Compound	Symmetry	Theory	Imaginary part of the dielectric constant due to interband transitions at 3 eV	Imaginary part of the dielectric constant due to interband transitions at 5 eV
SrY₃Ag₄	P4/mmm	r2SCAN meta-GGA	5.8	5.3